Calculated properties

Compound, Space group, System, Functional, Remark, Result
GaAl5P4Sb2, #8, on the lattice of GaAl5P4As2, DFT (r2SCAN), -, calculated band gap 0.82 eV
TiVNiSi3 (titanium vanadium nickel silicide), #38, on the lattice of TiNbNiSi3, DFT (LDA), -, density of states within about 0.2 eV of the Fermi level 0.728 states/eV per atom
orthorhombic ZnSiN2, Pna21, -, DFT (r2SCAN), -, volume 10.3 Å³ per atom
BaV3O8, C2/m, -, MS0, doubtful: it includes the strain energy of another functional's geometry, formation energy -2.76 eV per atom
magnesium metagermanate, #11, +3% uniaxial strain along [010], HSE06+D3, doubtful, hole mass (harmonic mean over directions) 2.784 m_e
Ti4FeNi3, P4/mmm, -, DFT-PBEsol, -, volume 12.9 Å³ per atom
GaAl3P2Sb2, #8, +2% biaxial strain in the (001) plane, HLE17, -, calculated smallest direct gap 0.675 eV
Sc2Ni6B (scandium nickel boride), #225, +1.6% uniaxial strain along [110], DFT (r2SCAN), -, volume 11.8 Å³ per atom